Calculated properties

At the r2SCAN+rVV10 with HSE06 band edges level, monolayer HfS2 on Sb(0001) (remark: this method failed a lab check: a barrier's change between two contacts, against spectra) shows an E_c − E_F at the interface of 0.237 eV and an E_F − E_v at the interface of 1.816 eV.
At the r2SCAN with HSE06 band edges level, the ZrCo/SiGe(110) interface (remark: this method failed its lab check) shows an E_c − E_F at the interface of 0.46 eV and an E_F − E_v at the interface of 0.58 eV.
According to r2SCAN+rVV10, an IrP3(100)/LaOCl(001) stack has a work of separation of 0.28 J m⁻², a shortest interatomic distance across the interface of 3.20 angstrom and an interfacial dipole of -0.20 eV.
At the r²SCAN level, the Ir/AlAs(001) interface shows an interface energy E_int of 0.70 J m⁻².
According to r2SCAN+rVV10, P63/mmc BN(0001) on Pm-3m RuAl(111) (remark: this method missed its lab check) has a zero-frequency relative permittivity of the film in the normal direction of 3.24.
At the r2SCAN+rVV10 level, a SrAs(10-10)/rhombohedral MoS2(0001) stack shows a work of separation of 0.70 J m⁻², a shortest interatomic distance across the interface of 2.96 angstrom and an interfacial dipole of -1.64 eV.
At the r2SCAN+rVV10 with HSE06 band edges level, the PdHg(110)/NaInSe2(10-14) contact (remark: this method failed a lab check: a barrier's change between two metals on one substrate) shows an E_c − E_F at the interface of 0.22 eV and an E_F − E_v at the interface of 1.56 eV.
According to r2SCAN+rVV10, I4/mcm CoSn2(101) on Fm-3m BaTe(100) (remark: this method failed a lab check: work of separation) has a work of separation of 0.49 J m⁻².
According to a dielectric-dependent hybrid + SOC, KTa0.25Nb0.75O3/LaAl0.25Sc0.75O3 on SrTiO3(001) has a valence band step from LaAl0.25Sc0.75O3 to KTa0.25Nb0.75O3 of -0.122 eV, a computed E_g(KTa0.25Nb0.75O3) of 3.118 eV and a computed E_g(LaAl0.25Sc0.75O3) of 6.288 eV.
According to r2SCAN+rVV10 with HSE06 band edges, a CuAlS2(110)/BeSe(110) junction (remark: this method missed its lab check) has a conduction band step from BeSe to CuAlS2 of -0.12 eV.
According to r2SCAN+rVV10, Rh(111) on top of W-terminated W2B(001) (remark: this method failed its lab check) has a work of separation of 6.26 J m⁻², an adhesion work (no more than twice the surface energy of the metal) of 5.34 J m⁻² and a contact angle θ of 0 °.
According to r2SCAN+rVV10, a ZrB2(0001)/NaBiO3(0001) stack has a shortest interatomic distance across the interface of 2.24 angstrom and an interfacial dipole of 1.20 eV.
At the r2SCAN+rVV10 level, Pnma HfSi(110) on Fm-3m CoSi2(110) shows a work of separation of 3.28 J m⁻², a shortest interatomic distance across the interface of 2.18 angstrom and a Φ(HfSi) − Φ(CoSi2) of -1.21 eV.
At the r2SCAN with HSE06 band edges level, the Fe3Re/a-ZrO2 interface (remark: a learned potential made the glass; doubtful) shows an E_F − E_v at the interface of 3.633 eV.
At the r2SCAN+rVV10 level, a TiB2(10-11)/InGaAs2(100) [zincblende (110)] stack (remark: this method failed a lab check: work of separation) shows a work of separation of 1.71 J m⁻².
According to r2SCAN+rVV10, a NiSi(001)/ZnSe(110) stack (remark: this method failed a lab check: work of separation) has a work of separation of 1.04 J m⁻².